Simulation summary

With DD-r2SCAN, we obtain for Be on B's site next to a vacancy of N in BN (F-43m) (in its lowest form at each charge) (remark: not checked against measurements) a double donor level (1+/2+) above Ev of 1.37 eV, a pressure coefficient of ε(+2/+1) − EV of -16 meV/GPa and a linear pressure coefficient of E_CBM − ε(+2/+1) of 20 meV/GPa.
Calculations on a Sr atom occupying a Si lattice site in β-silicon nitride (#176) with DD-RSH-CAM (remark: a charge may not be stable) yield an acceptor level (1−/0) above Ev of 1.86 eV and an acceptor level (1−/0) below Ec of 5.01 eV.
With DD-r2SCAN, we obtain for a C–S defect pair (C_{O}–S_{O}) in baddeleyite-type hafnium oxide (lowest-energy structure taken separately for each charge) (remark: its two charges lie on unlike sites or axes; not checked against measurements) a transition level (2−/0) above Ev of 4.30 eV, a pressure coefficient of ε(0/-2) − EV of 22 meV/GPa and a linear pressure coefficient of E_CBM − ε(0/-2) of -15 meV/GPa.
With DD-r2SCAN, we obtain for a C–C defect pair (C_{Si}–C_{Si}) in 4H-silicon carbide (lowest-energy structure taken separately for each charge) (remark: not checked against measurements) a double donor level (1+/2+) above Ev of 0.12 eV, a pressure coefficient of ε(+2/+1) − EV of -3 meV/GPa and a linear pressure coefficient of E_CBM − ε(+2/+1) of 6 meV/GPa.
Calculations on Mn on Ga's site next to interstitial F in wurtzite GaN (P63mc) (in its lowest form at each charge) with DFT-HSE06 (remark: not checked against measurements) yield an acceptor level (1−/0) above Ev of 1.10 eV, a pressure coefficient of ε(0/-1) − EV of 13 meV/GPa and a linear pressure coefficient of E_CBM − ε(0/-1) of 25 meV/GPa.
Calculations on a C–Y defect pair (C_{O}–Y_{Zr}) in ordered Hf0.5Zr0.5O2 (#7) (chemically ordered alloy, most stable configuration at every charge state) with DFT-r2SCAN (remark: its two charges lie on unlike sites or axes; not checked against measurements) yield a transition level (1−/1+) above Ev of 2.48 eV, a pressure coefficient of ε(+1/-1) − EV of 1 meV/GPa and a linear pressure coefficient of E_CBM − ε(+1/-1) of 12 meV/GPa.
With HISS, we obtain for Zr on Al's site in α-Al2O3 (R-3c) (net spin 0 μB at charge +1 and 1 μB at charge 0) (remark: this method missed its lab check) a donor level (0/1+) above Ev of 6.72 eV and a donor level (0/1+) below Ec of 2.73 eV.
With DFT-HSE06, we obtain for magnesium adatom on a free-standing trigonal-prismatic (2H) MoSe2 monolayer (remark: such values missed their lab check) a double donor level (1+/2+) above Ev of -0.42 eV, a double donor level (1+/2+) below Ec of 2.40 eV, an ε(+2/+1) − E_vac of -6.14 eV, a donor level (0/1+) above Ev of 0.97 eV, a donor level (0/1+) below Ec of 1.01 eV and an ε(+1/0) − E_vac of -4.75 eV.
With DD-r2SCAN, we obtain for Ni on Ge's site in rutile GeO2 (P42/mnm) (net spin 0 μB at charge 0 and 1 μB at charge -1) an acceptor level (1−/0) above Ev of 1.41 eV and an acceptor level (1−/0) below Ec of 3.59 eV.
With DFT-HSE06, we obtain for a Br atom occupying a N lattice site in ordered Ga0.125Al0.875N (#8) (at the 4b lattice site of an ordered alloy, surrounded by 3 aluminum and 1 gallium atoms averaging 1.90 Å from the site) (remark: the host's gap may be too narrow) a double donor level (1+/2+) above Ev of 4.27 eV, a double donor level (1+/2+) below Ec of 0.96 eV, a donor level (0/1+) above Ev of 4.55 eV and a donor level (0/1+) below Ec of 0.68 eV.
With DFT-HSE06, we obtain for a Pd atom occupying a Zn lattice site in ordered Mg0.25Zn0.75Se (#215) (ordered alloy) (remark: less sure for a partly filled d or f shell; the host's gap may be too narrow) a donor level (0/1+) above Ev of 0.42 eV, a donor level (0/1+) below Ec of 2.22 eV, an acceptor level (1−/0) above Ev of 1.40 eV and an acceptor level (1−/0) below Ec of 1.24 eV.
Calculations on a Sb atom occupying a Mg lattice site in ordered Mg0.125Zn0.875Se (#216) (ordered alloy) with DFT-HSE06 (remark: the host's gap may be too narrow) yield a double donor level (1+/2+) above Ev of 0.58 eV, a double donor level (1+/2+) below Ec of 1.92 eV, a donor level (0/1+) above Ev of 2.02 eV and a donor level (0/1+) below Ec of 0.48 eV.